AlN(10-10) with NH2 on every surface Al and H on every surface N, one per atom, reaction N-H* + SiH2Cl2 → N-SiH2Cl* + HCl (first ligand exchange), A = 0.93 nm² per surface cell by rev-vdW-DF2//r²SCAN+rVV10 (remark: r2SCAN+rVV10 missed its lab check on barriers; a barrierless path may exist; a higher saddle may lie on the way; the saddle may be that of another motion) => activation energy from the adsorbed state 1.23 eV, ΔETS with reactants at infinite separation as reference 0.36 eV, reverse activation barrier with an intermediate as starting state 1.46 eV, energetic span δE, max(Ej − Ei) with state j after state i, desorption included 1.23 eV
uncovered Ru(0001) surface, reaction NH3 → NH2* + H* (dissociative adsorption), A = 1.01 nm² per surface cell by RPBE//r²SCAN+rVV10 (remark: r2SCAN+rVV10 missed its lab check on barriers) => activation energy from the adsorbed state 1.35 eV, ΔETS with reactants at infinite separation as reference 0.72 eV, activation energy for the back reaction 1.34 eV